Simulation summary

Within optB86b-vdW, a sheet of Si4H (Cl-terminated in place of the outermost H) is found to have an ionisation energy of 5.86 eV.
a Ta2O5(010) slab [Cmmm] (19.5-Å-thick slab) was studied in RPBE, where its ionisation energy equals 5.43 eV.
Within LDA, a Ge2STe(010) slab [Cm] (8.1-Å-thick slab) is found to have an ionisation energy of 5.17 eV.
A sheet of WMoSe4 [Pmma] (layer count 2) was studied in HSE06@PBE, where its ionisation energy equals 5.18 eV.